Calculated properties

gallium germanium telluride, v_Ga (q = 0) defect in a sheet, 24-atom cell; DFT-PBE (remark: doubtful); total magnetic moment per cell 0.336 Bohr magnetons; largest single-site spin moment (m_max) 0.135 Bohr magnetons
ordered Si0.75Sn0.25 in P-4m2, tetragonal, As_Si defect (next to 4 Si), under +1.6% of biaxial strain in the (001) plane, 1 in 24; DFT-r2SCAN (remark: doubtful); total magnetic moment per cell 0.002 Bohr magnetons; largest single-site spin moment (m_max) 0.000 Bohr magnetons
GeSb2Se2Te2, P_Te defect (site 1 of 2) in a sheet, 1 in 8; r2SCAN+rVV10 (remark: doubtful); total magnetic moment per cell 0.461 Bohr magnetons; largest single-site spin moment (m_max) 0.034 Bohr magnetons
ZrTiS4 in P-3m1, V substituting for Ti, 1 in 4; DFT-HSE06; total magnetic moment per cell 1 Bohr magnetons; largest single-site spin moment (m_max) 1.337 Bohr magnetons
O3-lithium cobalt oxide, v_Co (q = 0) defect, 28-atom cell; r2SCAN+rVV10; total magnetic moment per cell 3 Bohr magnetons; largest single-site spin moment (m_max) 0.326 Bohr magnetons
In3P2As in Pmm2, orthorhombic, Sn_P defect (site 3 of 3), 1 in 8; DFT-r2SCAN (remark: doubtful: the moment doesn't fit the electron count, so bands are partly filled on this k-mesh); total magnetic moment per cell 0.703 Bohr magnetons; largest single-site spin moment (m_max) 0.152 Bohr magnetons
ordered AlTe0.5Se0.5, Pb_Al defect (next to 1 Al and 3 Te) in a sheet, 1 in 18; HSEsol (remark: doubtful); total magnetic moment per cell 1 Bohr magnetons
NaCl-type tin telluride, Sn_Te (q = 0) defect, 32-atom cell; DFT (LDA) (remark: doubtful); total magnetic moment per cell 0.284 Bohr magnetons; largest single-site spin moment (m_max) 0.063 Bohr magnetons
Ti2Si3C5 in Cm, monoclinic, B_C defect (site 1 of 5), 1 in 15; DFT-PBEsol; total magnetic moment per cell 1 Bohr magnetons; largest single-site spin moment (m_max) 0.211 Bohr magnetons
CdHg2Se3 in P3m1, trigonal, v_Hg (q = 0) defect (site 1 of 2), 24-atom cell; DFT-r2SCAN (remark: doubtful: the moment doesn't fit the electron count, so bands are partly filled on this k-mesh); total magnetic moment per cell 0.984 Bohr magnetons; largest single-site spin moment (m_max) 0.092 Bohr magnetons
Na3BN2 in P2_1/c, monoclinic, B_i (q = 0) defect, 24-atom cell; DFT-PBE; total magnetic moment per cell 1 Bohr magnetons; largest single-site spin moment (m_max) 0.150 Bohr magnetons
Ga3Al4P7 in R3m, rhombohedral, Sn_P defect (site 4 of 7), 3.57% Sn; BLYP (remark: doubtful: the moment doesn't fit the electron count, so bands are partly filled on this k-mesh); total magnetic moment per cell 0.549 Bohr magnetons; largest single-site spin moment (m_max) 0.179 Bohr magnetons
Pb2SnBr2I4 in P3m1, trigonal, v_I (q = 0) defect (site 2 of 4), 36-atom cell; PBE+D3(BJ); total magnetic moment per cell 1.001 Bohr magnetons; largest single-site spin moment (m_max) 0.110 Bohr magnetons
ordered Ga0.5Al0.5N in C222, orthorhombic, Hg_Al defect, under -1.5% of biaxial strain in the (110) plane ({100} on the underlying cubic axes), 1 in 8; DFT-r2SCAN (remark: doubtful); total magnetic moment per cell 0.935 Bohr magnetons
cubic barium chloride in Fm-3m, cubic, Na_Ba defect, 1 in 8; WC (remark: doubtful); total magnetic moment per cell 0.366 Bohr magnetons; largest single-site spin moment (m_max) 0.036 Bohr magnetons
InGaAl2O6 in R3, rhombohedral, v_In (q = 0) defect, 40-atom cell; PBEsol+D3; total magnetic moment per cell 3 Bohr magnetons; largest single-site spin moment (m_max) 0.506 Bohr magnetons